Calculated properties

Compound & Symmetry & Case & Theory & Remark & Result \\
\hline
Nb2AsP & Cm, No. 8 & uniaxially strained by +0.8% along [100] & PET-OMAD-S (machine-learned potential) & - & E_strain 0.551 meV/atom; σ (uniaxial, tension positive) 1.294 GPa \\
RuCo11 & Pmm2, No. 25 & -3% (001) biaxial strain & MACE-MPA-0 (machine-learned potential) & - & E_strain 27.09 meV/atom; average in-plane stress (σxx + σyy)/2 (tensile > 0) -13.90 GPa \\
AuAg3In & R3m, No. 160 & -1.5% (0001) biaxial strain & PBEsol & doubtful & E_strain 4.356 meV/atom \\
Zn2GeSiN4 & Pc, No. 7 & uniaxially strained by -1% along [001] & PET-OMat-S (machine-learned potential) & - & E_strain 0.852 meV/atom; σ (uniaxial, tension positive) -2.451 GPa \\